At the optB88-vdW//rev-vdW-DF2 level, the decomposition of *RhCl(PF3) to *RhCl and *PF3 on CN-modified Rh(111) (CN coverage 2.0 nm⁻²) (1.01 nm² surface supercell) (remark: this method puts whole depositions too far uphill) shows a reaction energy with each species adsorbed separately of -0.40 eV.

According to r²SCAN+rVV10//rev-vdW-DF2, the H-transfer step from adsorbed CH3CHO to the Ir(111) surface, CH3CHO* → CH3CO* + H* (remark: not checked against measurements) has a reaction energy with each species adsorbed separately of -0.93 eV.

According to HSE06-D3(BJ)//r²SCAN+rVV10, the reaction HfCl4 → HfCl3* + Cl* at a full inhibitor layer of ethanethiol (bound by EtSH + OH* → C2H5S* + H2O; 3.3 per nm²) on amorphous HfO2 with 6.7 OH per nm² (1.19 nm² cell) (remark: not checked against measurements; one patch of a glass that a learned potential made) has a reaction energy to the adsorbed products, relative to the separated reactants of -1.49 eV.

At the optB88-vdW//r²SCAN+rVV10 level, the reaction [C5H7O2]* + Mo(C6H6)2 → [C5H7O2]Mo(C6H6)* + C6H6 at a full inhibitor layer of acetylacetone (enol) (bound by Hacac + OH* → C5H7O2* + H2O; 3.6 per nm²) on amorphous Al2O3 with 7.2×10¹⁴ OH/cm² (1.11 nm² surface unit cell) (remark: not checked against measurements; a structure isn't fully relaxed; one patch of a glass that a learned potential made; the slab has a lower form) shows an E(separated products) − E(separated reactants) of 1.05 eV.

At the rev-vdW-DF2 level, AlBrI3(a) → AlBrI2(a) + I(a) on the Al-terminated (110) face of Al3Ti (remark: this method puts whole depositions too far uphill) shows a reaction energy with each species adsorbed separately of -1.01 eV.

At the optB88-vdW//r²SCAN+rVV10 level, the reaction Ru(EtCp)(NC4H4) → C11H12NRu* + H* (by C-H scission; Ru(EtCp)(NC4H4) = (ethylcyclopentadienyl)(pyrrolyl)ruthenium) at a full inhibitor layer of bis(dimethylamino)dimethylsilane (bound by SiMe2(NMe2)2 → SiC6H17N2* + ½ H2; 1.9 per nm²) on Ru (0001), bare (1.57 nm² surface unit cell) (remark: not checked against measurements) shows a reaction energy to the adsorbed products, relative to the separated reactants of 0.32 eV.

According to r²SCAN+rVV10//rev-vdW-DF2, the reaction Mo(CH2CHCH2)* + H* → Mo* + CH3CHCH2* on Mo(110) (remark: this method puts whole depositions too far uphill) has a reaction energy with each species adsorbed separately of 0.64 eV.

According to RPBE//r²SCAN+rVV10, the etch step *WCl4 + *Cl → WCl5(g) (the W is an adatom, and takes Cl from the terrace) on W(110) at a terrace loading of 3.5 Cl/nm² (surface unit cell of 1.13 nm²) (remark: not checked against measurements) has a ΔE_r for forming the adsorbed products, before they desorb of 0.50 eV and a reaction energy, final state the adsorbed product in its most stable form found of 0.29 eV.

At the optB88-vdW//rev-vdW-DF2 level, the reaction AlH(N(CH3)2)* → AlH* + N(CH3)2* on Al/Ni-terminated NiAl(110) (remark: this method puts whole depositions too far uphill) shows a reaction energy with each species adsorbed separately of 0.79 eV.

At the ωB97M-V//r²SCAN+rVV10 level, the reaction O-H* + HfCpCl3 → O-Hf(C5H5)Cl2* + HCl (HfCpCl3 = trichloro(cyclopentadienyl)hafnium) on β-Si3N4(0001) with 6.0 OH and 6.0 NH per nm² (1.50 nm² cell) (remark: not checked against measurements; the slab has a lower form) shows an E(separated products) − E(separated reactants) of -0.39 eV.

According to optB88-vdW//r²SCAN+rVV10, the reaction Hf(NMe2)4 → C8H23HfN4* + H* (by C-H scission; Hf(NMe2)4 = tetrakis(dimethylamido)hafnium) at a full inhibitor layer of 3-hexyne (bound by hexyne → C6H9* + H*; 2.6 per nm²), less one molecule per cell, on bare C54-phase TiSi2(001) (1.57 nm² surface unit cell) (remark: not checked against measurements; the slab has a lower form) has a reaction energy to the adsorbed products, relative to the separated reactants of -1.80 eV.

According to rev-vdW-DF2, the reaction SiH2CH3* → SiHCH3* + H* on Si-terminated CoSi2(111) (remark: not checked against measurements) has a reaction energy with each species adsorbed separately of -0.38 eV.

At the r²SCAN+rVV10 level, the reaction Cl* + H* → HCl(g) (recombinative desorption) at the two atoms of one dimer (Ge-Cl and Si-H) on otherwise bare Ge(001)-(2×1) (surface cell area 2.56 nm²) (remark: not checked against measurements) shows a net reaction energy to the desorbed, separated products of 2.30 eV, a reaction energy, final state = products on the surface before desorption of 2.06 eV and an energy cost of desorbing the gaseous product from the surface of 0.24 eV.

According to HSE06-D3(BJ)//r²SCAN+rVV10, the reaction SiMe3(NMe2) → SiMe3* + NMe2* (SiMe3(NMe2) = (dimethylamino)trimethylsilane) on hydroxylated ZrO2(-111) in the monoclinic phase, with 4.5 bridging OH/nm² (1.33 nm² surface unit cell) (remark: not checked against measurements) has a ΔE_r for forming the adsorbed products from the non-interacting reactants, with the surface annealed of -1.17 eV.

According to RPBE//r²SCAN+rVV10, the etch step (*Si)2(*SiBr)SiBr → the surface without it + SiBr2(g) (SiBr2 leaving, with its neighbour's Br) on Si(100)-(2×1) surface with every surface dimer terminated by one Br per atom (surface unit cell of 1.18 nm²) (remark: not checked against measurements) has a reaction energy to the separated products, at the best site found of 3.73 eV.

At the rev-vdW-DF2 on r²SCAN+rVV10 geometries level, the reaction Si-N + H2S → Si-SH + H-N of one molecule with one Si-N bond in SiN:H (amorphous, H content 20 at.%, model Si44N62H26) (a single 1.77 Å bond taken as typical, Si under attack has 1 Si–H and 3 Si–N bonds, leaving N bridges 3 Si with angles of 106° and 126° to the attacked bond) (remark: the same calculation in r2SCAN+rVV10 missed its lab check on reaction energies; the glass is a bond-switching model; other bonds change too) shows a ΔE_rxn (vs. free molecule + empty glass, negative = favourable) of 1.97 eV.